First-principles data

1. Zn2PbAs (Pm, monoclinic): PBE computed energy band gap 0.0 eV